## YRh3O6 in C2/m, (131) facet
DFT-r2SCAN results
E_surf: 1.38 J/m²

## LiGdHg16Be2Se20 in P-4, (101) surface
r2SCAN+rVV10 results
remark: perhaps lowered by a distortion
E_surf: 0.39 J/m²

## FeIrAl2 in Fm-3m, (331) facet
DFT-r2SCAN results
E_surf: 2.00 J/m²

## SnNbO3F in Pna21, (101) surface
DFT-r2SCAN results
E_surf: 0.62 J/m²

## LaWB4 in Pbam, (110) facet
DFT-r2SCAN results
E_surf: 2.11 J/m²

## ordered AlAs0.5P0.5 in P3m1, (01-13) facet
DFT-r2SCAN results
E_surf: 1.04 J/m²

## CsNi2Sb2 in I4/mmm, (001) facet, NM calculation
r2SCAN+rVV10 results
E_surf: 0.43 J/m²

## SmRu2Si2 in P4/nmm, (112) facet
DFT-r2SCAN results
E_surf: 1.66 J/m²

## Ta6B4C5 in C2/m, (001) facet
DFT-r2SCAN results
E_surf: 2.08 J/m²

## In2Bi in P63/mmc, (0001) facet
r2SCAN+rVV10 results
E_surf: 0.50 J/m²

## LaNi2Zn3 in P6/mmm, (11-21) facet, NM calculation
DFT-r2SCAN results
E_surf: 1.34 J/m²

## Th2PaP4 in I-42d, (310) facet
DFT-r2SCAN results
E_surf: 1.32 J/m²

## TaV2O6 in P42/mnm, (101) facet
DFT-r2SCAN results
E_surf: 1.11 J/m²

## orthorhombic MgSiN2 in Pna21, (110) surface
DFT-r2SCAN results
remark: may be polar
E_surf: 2.43 J/m²

## Pt3Ga2Si4 in Imm2, (031) facet
DFT-r2SCAN results
E_surf: 1.04 J/m²

## HoScRe3Os in P63mc, (10-13) facet
DFT-r2SCAN results
E_surf: 2.58 J/m²

## Bi12AuTa3O28 in P1, (001) facet
DFT-r2SCAN results
E_surf: 0.59 J/m²

## K2TiO2(O2) in C2/c, (10-1) facet
DFT-r2SCAN results
E_surf: 0.51 J/m²

## Zr5Pd5Cu2Au8 in P2/c, (100) facet
DFT-r2SCAN results
E_surf: 1.62 J/m²

## Ga4V7O16 in R-3m, (0001) facet
DFT-r2SCAN results
E_surf: 0.76 J/m²

## ZnPd3F8 in Cmmm, (001) facet
r2SCAN+rVV10 results
remark: may be polar
E_surf: 0.98 J/m²

## Ba3SrCa2Mo2O12 in P-4m2, (210) surface
DFT-r2SCAN results
E_surf: 0.94 J/m²

## tetragonal HfO2, (201) facet
DFT-r2SCAN results
E_surf: 1.40 J/m²

## GeAs in C2/m, (100) facet
DFT-r2SCAN results
E_surf: 0.05 J/m²

## BeAl2C2 in P63/mmc, (0001) facet
DFT-r2SCAN results
remark: may be polar
E_surf: 1.57 J/m²

## Cr3Ta9S16 in P-3m1, (10-13) surface
DFT-r2SCAN results
E_surf: 1.08 J/m²

## La3BN in Pnma, (121) facet
DFT-r2SCAN results
E_surf: 0.75 J/m²

## Mg3In28CrN32 in P3m1, (21-30) facet, NM calculation
DFT-r2SCAN results
E_surf: 1.49 J/m²

## Y3CTe in Pm-3m, (310) facet
r2SCAN+rVV10 results
E_surf: 0.92 J/m²

## CsIr2Ge2 in I4/mmm, (001) surface
DFT-r2SCAN results
E_surf: 0.34 J/m²

## Th2O2Se in P-3m1, (10-12) facet
DFT-r2SCAN results
E_surf: 0.88 J/m²

## La6Cu5Sb8 in I-4, (101) surface
DFT-PBEsol results
E_surf: 1.05 J/m²